DFT results

Calculations on FePa2S6 in P21/c with r²SCAN yield an energy above hull of 0.0 meV/atom, a cohesive energy of 5.41 eV/atom, a density of 6.45 g/cm³ and a formation energy with spin-orbit coupling of -1.516 eV/atom.

Calculations on MnVF6 in P-1 with r²SCAN+U yield a hole mass (at 16° from b) of 5.9 m_e, a hole mass (at 15° from [10−1]) of 6.2 m_e and a hole mass (at 3° from [1−11]) of 19 m_e.

Calculations on La2NiPd3Ga4 in P-4m2 with r²SCAN yield an interband ε2 (3 eV) of 8.0 and an interband ε2 (5 eV) of 6.2.

Calculations on CsYGeSe3 in P21/m with r²SCAN+rVV10 yield a field gradient Vzz (Cs) of -7.72 ×10²¹ V/m², a field gradient's asymmetry (Cs) of 0.63, a quadrupole coupling size (Cs) of 0.640 MHz, a highest NQR line (Cs) of 0.131 MHz, a field gradient Vzz (Y) of 0.78 ×10²¹ V/m² and a field gradient's asymmetry (Y) of 0.57.

Calculations on AgMnO3 in Cmmm with r²SCAN+U yield a colour CIELAB (L*) of 64, a colour CIELAB (a*) of 0.00, a colour CIELAB (b*) of 1 and a colour CIELAB (C*) of 1.

Calculations on CrV4Se8 in F-43m with r²SCAN yield a states at the Fermi level per eV per atom of its element (Cr 3d) of 1.99, a states at the Fermi level per eV per atom of its element (V 3d) of 1.17 and a states at the Fermi level per eV per atom of its element (Se 4p) of 0.20.

With r²SCAN, we obtain for Ta4FeCu in P4/mcc a field gradient Vzz (Cu) of 3.86 ×10²¹ V/m², a field gradient's asymmetry (Cu) of 0.00, a quadrupole coupling size (Cu) of 20.5 MHz and a highest NQR line (Cu) of 10.3 MHz.

Calculations on SrCa2LaAu4 in R-3m with r²SCAN yield a nearest neighbours (La–Au) of 3.12 Å, a nearest neighbours (Ca–Au) of 3.16 Å and a nearest neighbours (Sr–Au) of 3.24 Å.

Calculations on Y2PS in R-3m with r²SCAN yield an interband ε2 (0.5 eV) of 0.57, an interband ε2 (0.75 eV) of 5.0, an interband ε2 (1 eV) of 2.1, an interband ε2 (1.25 eV) of 1.1, an interband ε2 (1.5 eV) of 0.64 and an interband ε2 (2 eV) of 0.42.

With r²SCAN, we obtain for SrPd4As3 in P4/mmm a colour CIELAB (L*) of 76, a colour CIELAB (a*) of -2, a colour CIELAB (b*) of 13 and a colour CIELAB (C*) of 13.

Calculations on PdCu5 in Cmmm with r²SCAN yield an energy of formation of -0.07 eV/atom.

Calculations on Ag2TaF8 in C2/m with r²SCAN+rVV10 yield a mean Bader charge (Ag) of 1.09 e, a mean Bader charge (Ta) of 3.29 e and a mean Bader charge (F) of -0.68 e.